DFT results

Ga4Ru2Sc3 [C2/m] by r²SCAN => unscreened free-electron (Drude) plasma energy 2.66 eV, minimum unscreened ħω_p over polarizations 2.01 eV, energy of the lowest-lying plasmon 16.50 eV, percentage of solar radiation absorbed by an opaque slab 46 %, VLT (10 nm film) 22 %, width of the energy range where the principal components of Re ε differ in sign 0.00 eV
La2Ge3Si [Fmmm] by r²SCAN => unscreened free-electron (Drude) plasma energy 4.48 eV, minimum unscreened ħω_p over polarizations 3.00 eV, energy of the lowest-lying plasmon 13.60 eV, plasmonic quality factor −ε1/ε2 at 633 nm 0.23, percentage of solar radiation absorbed by an opaque slab 40 %, VLT (10 nm film) 28 %
NiSb4Y2 [P-4m2] by r2SCAN+rVV10 => unscreened free-electron (Drude) plasma energy 4.00 eV, minimum unscreened ħω_p over polarizations 1.63 eV, energy of the lowest-lying plasmon 15.37 eV, plasmonic quality factor −ε1/ε2 at 633 nm 0.41, percentage of solar radiation absorbed by an opaque slab 41 %, VLT (10 nm film) 45 %
Ba2O6RhTi [Fm-3m] by r²SCAN => unscreened free-electron (Drude) plasma energy 1.94 eV, energy of the lowest-lying plasmon 0.80 eV, extent of the optically clear region above the plasmon energy 0.83 eV, percentage of solar radiation absorbed by an opaque slab 76 %, VLT (10 nm film) 72 %, average imaginary part of the interband relative permittivity (800–2500 nm) 0.25
Al2Ba2CaPt7 [R-3m] by r²SCAN => unscreened free-electron (Drude) plasma energy 2.93 eV, minimum unscreened ħω_p over polarizations 2.69 eV, energy of the lowest-lying plasmon 20.58 eV, plasmonic quality factor −ε1/ε2 at 633 nm 0.16, percentage of solar radiation absorbed by an opaque slab 41 %, VLT (10 nm film) 27 %
Ir4Ga8B [I41/acd] by r²SCAN => unscreened free-electron (Drude) plasma energy 1.95 eV, minimum unscreened ħω_p over polarizations 1.38 eV, energy of the lowest-lying plasmon 18.23 eV, percentage of solar radiation absorbed by an opaque slab 55 %, VLT (10 nm film) 22 %, width of the energy range where the principal components of Re ε differ in sign 0.00 eV
CaCuZn [Pnma] by r²SCAN => unscreened free-electron (Drude) plasma energy 4.92 eV, minimum unscreened ħω_p over polarizations 4.21 eV, energy of the lowest-lying plasmon 11.57 eV, plasmonic quality factor −ε1/ε2 at 633 nm 0.69, percentage of solar radiation absorbed by an opaque slab 29 %, VLT (10 nm film) 29 %
AgPd8Te2 [C2/m] by r²SCAN => unscreened free-electron (Drude) plasma energy 3.59 eV, minimum unscreened ħω_p over polarizations 3.12 eV, plasmonic quality factor −ε1/ε2 at 633 nm 0.33, percentage of solar radiation absorbed by an opaque slab 37 %, VLT (10 nm film) 24 %, width of the energy range where the principal components of Re ε differ in sign 0.00 eV
Ca2Ir2Ge2C [C2/m] by r²SCAN => unscreened free-electron (Drude) plasma energy 3.46 eV, minimum unscreened ħω_p over polarizations 2.04 eV, energy of the lowest-lying plasmon 13.92 eV, percentage of solar radiation absorbed by an opaque slab 52 %, VLT (10 nm film) 36 %, width of the energy range where the principal components of Re ε differ in sign 0.00 eV
Ag2AlAu [I4/mmm] by r²SCAN => unscreened free-electron (Drude) plasma energy 7.44 eV, minimum unscreened ħω_p over polarizations 6.12 eV, plasmonic quality factor −ε1/ε2 at 633 nm 1.0, percentage of solar radiation absorbed by an opaque slab 22 %, VLT (10 nm film) 26 %, width of the energy range where the principal components of Re ε differ in sign 0.00 eV
Y2AuGe [P21/m] by r²SCAN => unscreened free-electron (Drude) plasma energy 3.14 eV, minimum unscreened ħω_p over polarizations 2.02 eV, energy of the lowest-lying plasmon 13.69 eV, percentage of solar radiation absorbed by an opaque slab 50 %, VLT (10 nm film) 30 %, width of the energy range where the principal components of Re ε differ in sign 0.09 eV
Sc2AgAl2 [P4/mbm] by r²SCAN => unscreened free-electron (Drude) plasma energy 3.21 eV, minimum unscreened ħω_p over polarizations 2.94 eV, energy of the lowest-lying plasmon 13.12 eV, plasmonic quality factor −ε1/ε2 at 633 nm 0.05, percentage of solar radiation absorbed by an opaque slab 43 %, VLT (10 nm film) 27 %
Co4RhZr [F-43m] by r²SCAN => unscreened free-electron (Drude) plasma energy 3.09 eV, energy of the lowest-lying plasmon 9.72 eV, plasmonic quality factor −ε1/ε2 at 633 nm 0.22, percentage of solar radiation absorbed by an opaque slab 36 %, VLT (10 nm film) 20 %, average imaginary part of the interband relative permittivity (800–2500 nm) 65
Ca2Pd3As3 [Immm] by r²SCAN => unscreened free-electron (Drude) plasma energy 3.16 eV, minimum unscreened ħω_p over polarizations 2.15 eV, energy of the lowest-lying plasmon 14.62 eV, plasmonic quality factor −ε1/ε2 at 633 nm 0.02, percentage of solar radiation absorbed by an opaque slab 51 %, VLT (10 nm film) 38 %
B2GeHf2Ru5 [P4/mbm] by r²SCAN => unscreened free-electron (Drude) plasma energy 3.39 eV, minimum unscreened ħω_p over polarizations 2.19 eV, energy of the lowest-lying plasmon 22.36 eV, percentage of solar radiation absorbed by an opaque slab 51 %, VLT (10 nm film) 24 %, width of the energy range where the principal components of Re ε differ in sign 0.00 eV
Co2Hf3Mn [P4/mmm] by r²SCAN => unscreened free-electron (Drude) plasma energy 4.02 eV, minimum unscreened ħω_p over polarizations 3.90 eV, energy of the lowest-lying plasmon 18.73 eV, percentage of solar radiation absorbed by an opaque slab 49 %, VLT (10 nm film) 23 %, width of the energy range where the principal components of Re ε differ in sign 0.00 eV
Sc2Pd5Cu [Pbam] by r²SCAN => unscreened free-electron (Drude) plasma energy 4.14 eV, energy of the lowest-lying plasmon 9.51 eV, percentage of solar radiation absorbed by an opaque slab 45 %, VLT (10 nm film) 10 %, width of the energy range where the principal components of Re ε differ in sign 0.00 eV, average imaginary part of the interband relative permittivity (800–2500 nm) 7.2
AlCa2Ir2 [C2/c] by r²SCAN => unscreened free-electron (Drude) plasma energy 2.74 eV, minimum unscreened ħω_p over polarizations 2.49 eV, energy of the lowest-lying plasmon 11.42 eV, percentage of solar radiation absorbed by an opaque slab 51 %, VLT (10 nm film) 31 %, width of the energy range where the principal components of Re ε differ in sign 0.00 eV
BePa2Pt4Si3 [P-4m2] by r²SCAN => unscreened free-electron (Drude) plasma energy 2.71 eV, minimum unscreened ħω_p over polarizations 1.74 eV, energy of the lowest-lying plasmon 18.66 eV, plasmonic quality factor −ε1/ε2 at 633 nm 0.00, percentage of solar radiation absorbed by an opaque slab 46 %, VLT (10 nm film) 25 %
AlGaYb [P63/mmc] by r²SCAN => unscreened free-electron (Drude) plasma energy 3.89 eV, minimum unscreened ħω_p over polarizations 3.57 eV, energy of the lowest-lying plasmon 14.09 eV, percentage of solar radiation absorbed by an opaque slab 39 %, VLT (10 nm film) 24 %, width of the energy range where the principal components of Re ε differ in sign 0.00 eV
Al2ZnZr [P4/mmm] by r²SCAN => unscreened free-electron (Drude) plasma energy 5.62 eV, minimum unscreened ħω_p over polarizations 5.51 eV, energy of the lowest-lying plasmon 15.97 eV, interband absorption onset energy 0.30 eV, percentage of solar radiation absorbed by an opaque slab 47 %, VLT (10 nm film) 20 %
BaMg4In [Cmcm] by r²SCAN => unscreened free-electron (Drude) plasma energy 3.43 eV, minimum unscreened ħω_p over polarizations 2.85 eV, energy of the lowest-lying plasmon 10.03 eV, plasmonic quality factor −ε1/ε2 at 633 nm 0.23, percentage of solar radiation absorbed by an opaque slab 36 %, VLT (10 nm film) 21 %
Sc5Co4Sn [P4/mmm] by r²SCAN => unscreened free-electron (Drude) plasma energy 3.77 eV, minimum unscreened ħω_p over polarizations 2.30 eV, energy of the lowest-lying plasmon 13.83 eV, percentage of solar radiation absorbed by an opaque slab 48 %, VLT (10 nm film) 22 %, width of the energy range where the principal components of Re ε differ in sign 0.00 eV
CoNb2Si2 [Immm] by r²SCAN => unscreened free-electron (Drude) plasma energy 3.54 eV, minimum unscreened ħω_p over polarizations 2.96 eV, energy of the lowest-lying plasmon 21.06 eV, percentage of solar radiation absorbed by an opaque slab 46 %, VLT (10 nm film) 22 %, width of the energy range where the principal components of Re ε differ in sign 0.00 eV